HSE06+D3 predicts that AgBeAuGeTe4 [I-4] has a ΔHf of -0.1 eV atom⁻¹. r2SCAN gives Li4PdGeTe [R3m] a ΔHf of -0.7 eV atom⁻¹. HSE06 gives PbSc2Se4 [P2/m] a ΔHf of -1.5 eV atom⁻¹. r2SCAN predicts that Fe3Rh2TeSe12 [P2/m] has a ΔHf of -0.3 eV atom⁻¹. In the lab, Sr2Fe2O5 (Ima2) shows a formation enthalpy of -509.6 kcal/mol (298 K). r2SCAN predicts that brownmillerite Sr2Fe2O5 [Ima2] has a ΔHf of -2.4 eV atom⁻¹. r2SCAN predicts that SrYTi2O6 [Pmn21] has a ΔHf of -3.5 eV atom⁻¹. r²SCAN+rVV10 predicts that WMo3As8Te8 [P3m1] has a ΔHf of -0.1 eV atom⁻¹. r2SCAN gives Rb2Ba2Mg7Ga4F24 [Fd-3m] a ΔHf of -3.3 eV atom⁻¹. r²SCAN+rVV10 gives BaMoF8 [P422] a ΔHf of -3.2 eV atom⁻¹. Experimentally, CdMg (Pmma) has a formation enthalpy of -16.7 kJ/mol (298 K). r2SCAN gives ordered Mg0.5Cd0.5 [Pm-3m] a ΔHf of -0.1 eV atom⁻¹. r²SCAN+rVV10 gives Li2UP2 [P-3m1] a ΔHf of -1.0 eV atom⁻¹. r²SCAN+rVV10 gives CsGeH3 [R3m] a ΔHf of -0.2 eV atom⁻¹. r2SCAN gives GdLu3O6 [Ia-3] a ΔHf of -3.8 eV atom⁻¹. rev-vdW-DF2 predicts that LiPt2 [R-3m] has a ΔHf of -0.4 eV atom⁻¹. r²SCAN+rVV10 gives Cu2Al2Te3Se [C2] a ΔHf of -0.5 eV atom⁻¹. r2SCAN gives HfSi2 (hafnium disilicide) [P6222] a ΔHf of -0.5 eV atom⁻¹. r2SCAN predicts that LaGaN2 [I-42d] has a ΔHf of -1.0 eV atom⁻¹. r2SCAN predicts that LiLa2VO6 [C2] has a ΔHf of -3.2 eV atom⁻¹. HSE06 gives BiIn7Sb2Te6 [P1] a ΔHf of -0.4 eV atom⁻¹. HSE06 gives HgZnSe2 [I-42d] a ΔHf of -0.6 eV atom⁻¹. r2SCAN gives NaZrSe2 [I41/amd] a ΔHf of -1.4 eV atom⁻¹. r²SCAN+U predicts that Pb2TiO6 [P42/mnm] has a ΔHf of -1.8 eV atom⁻¹. r2SCAN gives TiTaPt4Zn2 [P4/mmm] a ΔHf of -0.7 eV atom⁻¹. r2SCAN predicts that monoclinic ruthenium tetraphosphide has a ΔHf of -0.5 eV atom⁻¹.